When SnCu$_{2}$SbBi$_{2}$ (Cm, no. 8) (in the SnAu$_{2}$SbBi$_{2}$ lattice) is calculated with GGA-PBEsol, the DOS within ~0.2 eV of E$_{F}$ is 0.382 states/eV per atom.
We ran r²SCAN on SnGe$_{2}$STe$_{2}$ (P$\bar{3}$m1, no. 164) and found that its DOS within ~0.2 eV of E$_{F}$ is 0.035 states/eV per atom.
When CeNiAl (P$\bar{6}$2m, no. 189) (in the CeNiCd lattice) is calculated with SG4 (remark: doubtful: the average over energy may be far from the value at the Fermi level itself, and can even change the other way), the DOS within ~0.2 eV of E$_{F}$ is 1.992 states/eV per atom.
When IrGa$_{2}$Al$_{6}$ (P$\bar{6}$2m, no. 189) is calculated with GGA-PBEsol, the DOS within ~0.2 eV of E$_{F}$ is 0.290 states/eV per atom, the Hill shear modulus is 43.21 GPa, the E$_{Hill}$ is 112.3 GPa, the elastic stiffness coefficient c$_{11}$ is 181.5 GPa, the elastic stiffness coefficient c$_{12}$ is 54.55 GPa and the elastic stiffness coefficient c$_{13}$ is 70.60 GPa.
When La$_{2}$Ru$_{2}$CPb$_{2}$ (C2/m, no. 12) (at 0.5 GPa) is calculated with TASK, the DOS within ~0.2 eV of E$_{F}$ is 0.435 states/eV per atom.
We ran GGA-PBEsol on MnGaAl$_{3}$ (Imma, no. 74) (biaxially strained by +1.5% in the (001) plane, cell otherwise fixed) and found that its DOS within ~0.2 eV of E$_{F}$ is 0.419 states/eV per atom, its spin polarization ratio near the Fermi energy is 0.53 %, its largest on-site spin moment is 0.761 Bohr magnetons and its mean biaxial stress (tension positive) is 3.792 GPa.
We ran r²SCAN on TaMoRuRh$_{5}$ (Pmm2, no. 25) and found that its DOS within ~0.2 eV of E$_{F}$ is 0.512 states/eV per atom.
When Zr3Te2 (I4/mmm) (+1.5% biaxial strain in the (001) plane) is calculated with MS-PBEl, the DOS within ~0.2 eV of E$_{F}$ is 0.498 states/eV per atom.
We ran WC on Ti$_{2}$PdAgGa$_{4}$ (Amm2, no. 38) and found that its DOS within ~0.2 eV of E$_{F}$ is 0.700 states/eV per atom.
We ran HSE on Au$_{2}$InBi (P4/mmm, no. 123) (under uniaxial strain of -1.5% in the [100] direction) (remark: doubtful: the k-mesh, or the interpolation on it, may be too coarse) and found that its DOS within ~0.2 eV of E$_{F}$ is 0.431 states/eV per atom, its average band velocity magnitude at E$_{F}$ is 9.400 10⁵ m/s, its E$_{strain}$ is -1.310 meV per atom and its uniaxial stress σ (positive in tension) is 0.890 GPa.
When ScIrSi3 (I4mm) is calculated with GGA-PBEsol, the DOS within ~0.2 eV of E$_{F}$ is 0.327 states/eV per atom.
When bcc columbium (under uniaxial strain of -1% in the [001] direction) is calculated with WC, the DOS within ~0.2 eV of E$_{F}$ is 1.572 states/eV per atom and the average band velocity magnitude at E$_{F}$ is 5.446 10⁵ m/s.
We ran vdW-DF3-opt2 on Zr$_{2}$CoNiBi$_{2}$ (P$\bar{4}$m2, no. 115) and found that its DOS within ~0.2 eV of E$_{F}$ is 0.501 states/eV per atom.
When BaCuZn$_{2}$ (Cmcm, no. 63) (under uniaxial strain of +1.5% in the [100] direction) is calculated with TM, the DOS within ~0.2 eV of E$_{F}$ is 0.529 states/eV per atom.
When PtPdZnGa (P4mm, no. 99) is calculated with GGA-PBEsol, the DOS within ~0.2 eV of E$_{F}$ is 0.270 states/eV per atom, the average band velocity magnitude at E$_{F}$ is 8.487 10⁵ m/s, the Hill shear modulus is 53.69 GPa, the E$_{Hill}$ is 146.7 GPa, the elastic stiffness coefficient c$_{11}$ is 280.8 GPa and the elastic stiffness coefficient c$_{12}$ is 112.5 GPa.
We ran r²SCAN on BaVCoP$_{2}$ (I$\bar{4}$m2, no. 119) (at 3 GPa) and found that its DOS within ~0.2 eV of E$_{F}$ is 0.585 states/eV per atom, its spin polarization ratio near the Fermi energy is -31.04 % and its largest on-site spin moment is 1.270 Bohr magnetons.